DFT results

Formula	Space group	System	Functional	Remark	Result	lab value
Cs2Na2HgAs2	R-3m	-	DFT (LDA)	-	calculated Eg^dir 0.827 eV	-
Mo1 O8 Si1 Y2	I-4	+2.4% biaxial strain in the (001) plane	DFT-HSE06	-	calculated Eg^dir 3.804 eV	-
Hg2STe	Pmn21	at 1.5 GPa	B3PW91	-	calculated Eg^dir 0.653 eV	-
Ba2 Cl2 Mg1 Se2	I4/mmm	-	DFT-r2SCAN	-	calculated Eg^dir 3.042 eV	-
Al2 Ge1 Mg1 N4	I-42m	-1.5% biaxial strain in the (100) plane	TASK	-	calculated Eg^dir 4.768 eV	-
Sc2O2Se	P-3m1	-2% uniaxial strain along [0001]	DFT (LDA)	-	calculated Eg^dir 2.135 eV	-
rhombohedral antimony(III) telluride	-	+3.6% shear strain between [11-20] and [0001]	HSE06+D3(BJ)	-	calculated Eg^dir 0.153 eV; elastic strain energy 5.138 meV per atom; τ 1.353 GPa	-
Al3 As1 B1 P3	Pmm2	-	DFT-HSE06	-	calculated Eg^dir 1.500 eV	-
Hf3 O8 Sn1	I-42m	-	SCAN0	-	calculated Eg^dir 6.829 eV	-
Ag1 La2 Na1 Te4	P2/m	-	B3LYP	-	calculated Eg^dir 2.625 eV	-
Ba1 Ca1 Te2	P4/mmm	-	HISS	-	calculated Eg^dir 2.579 eV	-
Al2 In4 P1 Sb5	P3m1	-	Hartree-Fock	-	calculated Eg^dir 4.916 eV	-
Al3 Ga1 P3 Sb1	Cm	-3% uniaxial strain along [010], other dimensions held	r²SCAN+D3(BJ)	-	calculated Eg^dir 0.510 eV	-
Hg2 Pb1 S4 Zn1	R3m	on the lattice of CdHg2ZnS4	PBEsol+D3(BJ)	-	calculated Eg^dir 1.125 eV	-
As1 Cu1 O4 Pb1	P-1	-0.75% biaxial strain in the (001) plane	r²SCAN+SOC	-	calculated Eg^dir 2.143 eV	-
As1 Rh1 Ti1	F-43m	-1% uniaxial strain along [111]	evGW@r²SCAN	-	calculated Eg^dir 1.902 eV	-
Li1 N1 O1 Ti1	Pmmn	-	GW (G0W0@HSE06)	-	calculated Eg^dir 2.497 eV	-
Cs2TeO3	P321	-	DFT-PBEsol	-	calculated Eg^dir 3.658 eV	-
Ge1 Li2 Pb1 S2 Se2	Fmm2	-	QSGW	-	calculated Eg^dir 3.335 eV	-
Ge2 S1 Se3	Pm	on the lattice of Hf2SSe3	r²SCAN+D3(BJ)	-	calculated Eg^dir 0.564 eV	-
LaLuO₃ (lanthanum lutetium oxide)	P3m1	at 3 GPa	HSE06@PBE	-	calculated Eg^dir 6.433 eV	LaLuO3 (perovskite, Pnma) at ambient pressure: optical gap 5.6 eV
CsBr₃ (cesium tribromide)	P-1	-	MS-PBEl	-	calculated Eg^dir 2.442 eV	-
Ge1 Hf2 O8 Ti1	Cmm2	on the lattice of Hf2ZrTiO8	DFT-HSE06	-	calculated Eg^dir 3.589 eV	-
RbLiMgS2	I-4m2	-	DFT-HSE06	-	calculated Eg^dir 4.460 eV	-
Cs2 F5 O1 Sb1	I4mm	-	DD-RSH-CAM	-	calculated Eg^dir 8.852 eV	-
B3 P1 Sb2	P3m1	-	HISS+SOC	-	calculated Eg^dir 2.027 eV	-
BaO₂ (barium peroxide)	Cmcm	-1.2% uniaxial strain along [010]	GAM	doubtful: it relaxed to a cell whose proportions differ from the given one's by over 8%	calculated Eg^dir 2.380 eV	-
F6 Pb1 Zn1	R-3	+3% uniaxial strain along [1-100]	DFT-HSE06	-	calculated Eg^dir 4.113 eV; elastic strain energy 1.102 meV per atom; σ (uniaxial, tension positive) 0.785 GPa	-
Bi2 O4 Sr1	C2/m	+2% uniaxial strain along [001], other dimensions held	r²SCAN+rVV10	-	calculated Eg^dir 3.188 eV	-
Hg1 Mg3 Te8 Zn4	P3m1	-	PBE0-1/3	-	calculated Eg^dir 2.643 eV	-
InGa3Te3S	P3m1	at 0.5 GPa	HSE06+D3	-	calculated Eg^dir 1.256 eV	-
Ga1 N2 Sc1	R-3m	at 2.5 GPa	DFT-HSE06	-	calculated Eg^dir 4.234 eV	-